DFT results

the aqueous conversion of [Hf(C4H6NO4)(OH)3(H2O)2] (distorted octahedral, singlet, ligand bound by 1 carboxyl O, protonated at amine N) to [Hf(C4H6NO4)(OH)3(H2O)] (octahedral, singlet, ligand bound by 2 carboxyl O, protonated at amine N), balanced by liquid water; ligand, in any protonation state: L-aspartate
functional: LC-ωPBE-D3(BJ)/SMD//B3LYP-D4 with no outer waters
remark: not checked against measurements
ΔG°(25 °C): 4.2 kJ mol⁻¹